Computed values

formula & space group & case & functional & remark & result \\
\hline
Σ75 52.2° asymmetric (3 -4 0)/(2 -11 10) GB in fcc Ir with segregated O & - & energetically lowest configuration sampled, 5.41 solute atoms per square nanometre & PBEsol+SOC + Landauer transport & the same calculation in r2SCAN missed its lab check on pure metals' clean boundaries; the solute changed the boundary's structure; a lower structure may exist & solute-induced increase in specific grain boundary resistance 0.119 fΩ m²; AR 0.731 fΩ m²; mean reflection coefficient for electrons arriving from the (3 -4 0) grain 58.8 %; mean reflection coefficient for electrons arriving from the (2 -11 10) grain 58.3 %; ballistic Landauer conductance per unit area 0.8012 ×10¹⁵ S/m² \\
polar orthorhombic (Pca21) Hf0.5Zr0.5O2 with Lu on 6.25% of the cation sites and compensating vacancies on 1.56% of the O sites & - & Hf15Zr15Lu2O63 SQS (one configuration), (001) film strained biaxially by 0%, collective polarization reversal, o-t-o path & DFT-LDA & the same calculation in r2SCAN+rVV10 missed its lab check; real films switch at far lower fields & theoretical intrinsic coercivity from the steepest slope of the polarization-reversal path, forward 10.4 MV/cm; intrinsic E_c from the steepest slope of the path (backward) 8.8 MV/cm \\
W diffusion along the Σ13 (31-40)[0001] symmetric tilt grain boundary in hcp Ru & - & - & r²SCAN & this method missed its lab check & segregation energy referenced to the solute's lowest-energy site in bulk Ru (negative values favor segregation) -0.34 eV \\
α-Al2O3 & R-3c & Zr on Al's site next to interstitial H, charge +1, spin 1/2, about C1 symmetry, nucleus: H with 1 O at 1.59 Å and 1 Zr at 1.93 Å, part of the defect and with the most spin & HSE & this charge is never the stable one & smallest-magnitude principal value of the ¹H hyperfine tensor 1024 MHz; ¹H principal hyperfine coupling constant (intermediate in magnitude) 1029 MHz; strongest principal component of the ¹H hyperfine interaction 1064 MHz \\